Simulation summary

With rev-vdW-DF2, we obtain for monoclinic GaScO3 [Cm] (+5.4% shear strain between [001] and [010]) (remark: doubtful) a mh* (harmonic average over directions) of 2.014 m₀. Calculations on monoclinic Pb4SeTe3 [C2/m] with HSE06@PBE yield a calculated minimum vertical band gap of 1.008 eV. Calculations on monoclinic I2O5 (iodine pentoxide) [P21/c] (+1.5% biaxial strain in the (010) plane) with PBEsol (remark: doubtful) yield a mh* (harmonic average over directions) of 3.809 m₀. Calculations on monoclinic NbSbO5 [Cc] with PBE yield an enthalpy of formation of -1.93 eV atom⁻¹.